{"compound": "zirconium nickel silicide (Zr3Ni2Si3)", "space_group": "Cmcm", "method": "r2SCAN", "density [g/cm³]": 6.34, "energy above competing phases [meV/atom]": 0, "cohesive energy [eV/atom]": 6.00, "states at Fermi level [per eV per atom]": 0.43}
{"compound": "K7La5H2O10", "space_group": "R-3m", "method": "r2SCAN", "density [g/cm³]": 4.12, "energy above competing phases [meV/atom]": 7, "cohesive energy [eV/atom]": 4.87}
{"compound": "CuAu", "space_group": "C2/m", "method": "r2SCAN", "density [g/cm³]": 14.82, "cohesive energy [eV/atom]": 3.69, "states at Fermi level [per eV per atom]": 0.259, "experiment": "CuAu (tetra-auricupride, P4/mmm): density 15.03 g/cm³"}
{"compound": "CaCdSi2P4", "space_group": "Pc", "method": "r2SCAN", "density [g/cm³]": 3.11, "energy above competing phases [meV/atom]": 77, "cohesive energy [eV/atom]": 3.74}
{"compound": "CsSe3S3", "space_group": "P-1", "method": "r2SCAN+rVV10", "density [g/cm³]": 3.62, "cohesive energy [eV/atom]": 2.95}
{"compound": "Cu2SiTe3", "space_group": "I-4m2", "method": "r2SCAN", "density [g/cm³]": 5.66, "energy above competing phases [meV/atom]": 133, "cohesive energy [eV/atom]": 3.21, "states at Fermi level [per eV per atom]": 0.46, "experiment": "Cu2SiTe3 (cubic or tetragonal): density 5.47 g/cm³ (300 K)"}
{"compound": "Ta2WSi4As2", "space_group": "I4/mmm", "system": "without spin polarization", "method": "r2SCAN+rVV10", "density [g/cm³]": 10.11, "cohesive energy [eV/atom]": 5.94, "states at Fermi level [per eV per atom]": 0.307}
{"compound": "CaMg2Cd6", "space_group": "Immm", "method": "r2SCAN+rVV10", "density [g/cm³]": 6.21, "energy above competing phases [meV/atom]": 40, "cohesive energy [eV/atom]": 1.70, "states at Fermi level [per eV per atom]": 0.28}
{"compound": "Hf2GaAl", "space_group": "I41md", "method": "r2SCAN", "density [g/cm³]": 10.01, "cohesive energy [eV/atom]": 5.29, "states at Fermi level [per eV per atom]": 0.431}
{"compound": "RbMgAs", "space_group": "P4/nmm", "method": "r2SCAN+rVV10", "density [g/cm³]": 3.63, "energy above competing phases [meV/atom]": -118, "cohesive energy [eV/atom]": 2.74}
{"compound": "lanthanum nickel arsenide (LaNi2As2)", "space_group": "Pnma", "method": "r2SCAN", "density [g/cm³]": 7.55, "cohesive energy [eV/atom]": 4.73, "states at Fermi level [per eV per atom]": 0.434}
{"compound": "PtIn intermetallic", "space_group": "P4/mmm", "method": "r2SCAN", "density [g/cm³]": 14.50, "cohesive energy [eV/atom]": 4.50, "states at Fermi level [per eV per atom]": 0.358}
{"compound": "Re3MnIr4 intermetallic", "space_group": "Pmma", "method": "r2SCAN", "density [g/cm³]": 20.26, "energy above competing phases [meV/atom]": 16, "cohesive energy [eV/atom]": 7.13, "states at Fermi level [per eV per atom]": 0.47}
{"compound": "calcium zinc oxide (Ca2ZnO3)", "space_group": "Immm", "method": "r2SCAN", "density [g/cm³]": 4.17, "energy above competing phases [meV/atom]": 152, "cohesive energy [eV/atom]": 4.89}
{"compound": "Rb2TiSi3O9", "space_group": "P63/m", "method": "r2SCAN", "density [g/cm³]": 3.60, "energy above competing phases [meV/atom]": -36, "cohesive energy [eV/atom]": 6.02}
{"compound": "Mg4Zr4Ta2Mo6In2C9", "space_group": "C2/m", "method": "r2SCAN", "density [g/cm³]": 7.43, "energy above competing phases [meV/atom]": 33, "cohesive energy [eV/atom]": 6.11, "states at Fermi level [per eV per atom]": 0.30}
{"compound": "yttrium molybdenum antimonide (Y6MoSb2)", "space_group": "P-62m", "method": "r2SCAN", "density [g/cm³]": 5.72, "energy above competing phases [meV/atom]": 32, "cohesive energy [eV/atom]": 4.55, "states at Fermi level [per eV per atom]": 0.50}
{"compound": "Zr4Se3S5", "space_group": "R3m", "method": "r2SCAN+rVV10", "density [g/cm³]": 4.32, "energy above competing phases [meV/atom]": 13, "cohesive energy [eV/atom]": 5.65}
{"compound": "YCoAl intermetallic", "space_group": "Imma", "method": "r2SCAN", "density [g/cm³]": 5.48, "energy above competing phases [meV/atom]": 55, "cohesive energy [eV/atom]": 4.48, "states at Fermi level [per eV per atom]": 0.60}
{"compound": "Sc7PbB12Bi", "space_group": "P3m1", "method": "r2SCAN+rVV10", "density [g/cm³]": 5.50, "energy above competing phases [meV/atom]": 74, "cohesive energy [eV/atom]": 6.07, "states at Fermi level [per eV per atom]": 0.38}
{"compound": "rubidium mercury bromide (RbHgBr3)", "space_group": "P4/mmm", "method": "r2SCAN+rVV10", "density [g/cm³]": 5.49, "energy above competing phases [meV/atom]": 13, "cohesive energy [eV/atom]": 2.35}
{"compound": "L10 NiPt", "space_group": "P4/mmm", "method": "OFR2", "density [g/cm³]": 16.32, "states at Fermi level [per eV per atom]": 1.17}
{"compound": "HoCoGa5 intermetallic", "space_group": "P4/mmm", "method": "r2SCAN", "density [g/cm³]": 8.12, "energy above competing phases [meV/atom]": -6, "states at Fermi level [per eV per atom]": 0.25}
{"compound": "titanium tungsten oxide (Ti6WO3)", "space_group": "P63/mmc", "method": "r2SCAN", "density [g/cm³]": 6.90, "energy above competing phases [meV/atom]": 83, "cohesive energy [eV/atom]": 6.17, "states at Fermi level [per eV per atom]": 0.48}
{"compound": "scandium tantalum nitride (Sc2TaN3)", "space_group": "P63/mmc", "method": "r2SCAN", "density [g/cm³]": 7.95, "energy above competing phases [meV/atom]": 1, "cohesive energy [eV/atom]": 7.04, "states at Fermi level [per eV per atom]": 0.05}
{"compound": "Mn2Pt5Ga intermetallic", "space_group": "Pbam", "method": "r2SCAN", "density [g/cm³]": 16.14, "energy above competing phases [meV/atom]": -27, "cohesive energy [eV/atom]": 5.37, "states at Fermi level [per eV per atom]": 0.36}
{"compound": "magnesium oxide (Mg16O15)", "space_group": "Pmmm", "method": "r2SCAN", "density [g/cm³]": 3.07, "energy above competing phases [meV/atom]": 127, "cohesive energy [eV/atom]": 5.01, "states at Fermi level [per eV per atom]": 0.06}
{"compound": "hafnium vanadium sulfide (HfVS3)", "space_group": "C2/m", "method": "r2SCAN", "density [g/cm³]": 5.55, "energy above competing phases [meV/atom]": 17, "cohesive energy [eV/atom]": 5.57}
{"compound": "Th2Tc2FeCoSi4", "space_group": "Ibam", "method": "r2SCAN", "density [g/cm³]": 8.74, "energy above competing phases [meV/atom]": 12, "cohesive energy [eV/atom]": 5.91, "states at Fermi level [per eV per atom]": 0.59}
{"compound": "alpha-NaAlO2", "space_group": "R-3m", "method": "r2SCAN", "density [g/cm³]": 3.62, "energy above competing phases [meV/atom]": 29, "cohesive energy [eV/atom]": 5.37, "experiment": "density 3.61 g/cm³ (α-NaFeO2 type, high-pressure form, synthesised at 110 kbar and 900 C)"}
{"compound": "ZnPtTeO6", "space_group": "P312", "method": "r2SCAN", "density [g/cm³]": 7.91, "energy above competing phases [meV/atom]": 10, "cohesive energy [eV/atom]": 3.99}
{"compound": "palladium selenide (Pd17Se2)", "space_group": "Amm2", "method": "r2SCAN", "density [g/cm³]": 10.63, "energy above competing phases [meV/atom]": 36, "cohesive energy [eV/atom]": 3.99, "states at Fermi level [per eV per atom]": 1.16}